Calculated properties

- pair of neutral Ni and Kr atoms in vacuum, lowest-lying state found, central collision (b = 0), energy in the centre-of-mass frame: scalar-relativistic PBE0 (remark: not checked against measurements) closest-approach distance at 1 eV 2.038 Å, closest-approach distance at 3 eV 1.766 Å, closest-approach distance at 10 eV 1.504 Å, closest-approach distance at 30 eV 1.268 Å, closest-approach distance at 100 eV 1.009 Å, closest-approach distance at 300 eV 0.799 Å
- pair of neutral Zn and Br atoms in vacuum, lowest-lying state found, central collision (b = 0), energy in the centre-of-mass frame: scalar-relativistic ωB97M-V (remark: not checked against measurements) closest-approach distance at 1 eV 1.790 Å, closest-approach distance at 3 eV 1.690 Å, closest-approach distance at 10 eV 1.508 Å, closest-approach distance at 30 eV 1.285 Å, closest-approach distance at 100 eV 1.020 Å, closest-approach distance at 300 eV 0.804 Å